formula & symmetry & case & functional & remark & result \\
\hline
low-density amorphous InGaZnO$_{4}$ (4.75 g/cm³) & - & O atom (neighbours Zn at 1.87 Å (which has 4 O), Zn at 1.99 Å (4 O), Zn at 2.06 Å (5 O), In at 2.24 Å (5 O)), defect-free, quenched sample 3 & HSE06 ΔSCF on r2SCAN geometries & not checked against measurements; a learned potential made the glass & core-electron binding energy shift ΔCEBE of O 1s from the O mean in the defect-free film -0.34 eV \\
α-quartz SiO2 & P3221 & S on O's site, charge +2, atom: O with 1 S at 1.78 Å and 2 Si at 1.80 to 1.86 Å, 1.8 Å from the defect & r2SCAN ΔSCF & such values missed their lab check; metastable, as the same atoms form a lower defect; less sure, as charge may have moved towards the hole & O 1s core-level shift (CLS) referenced to the ideal bulk crystal 3.99 eV; final-state contribution to the O 1s core-level shift relative to the perfect crystal -1.28 eV \\